DFT results

transition-state theory on r2SCAN+rVV10 (no better than guessing on published processes) run on clean ruthenium (0001) versus OH-terminated amorphous TiO2 (4.1 OH/nm²), initial uptake of tricarbonyl(trimethylenemethane)ruthenium with no inhibitor, precursor partial pressure 10 Pa (remark: this method missed its lab check on sticking probabilities; first steps on ideal surfaces, not a film's selectivity; one patch of a glass that a learned potential made; this approach missed its lab check on selectivity; uptake on Ru(0001) may be too high) finished: log10 of the uptake rate on Ru(0001) over that on TiO2 (150 °C) = 9.1, log10 of the uptake rate on Ru(0001) over that on TiO2 (250 °C) = 8.5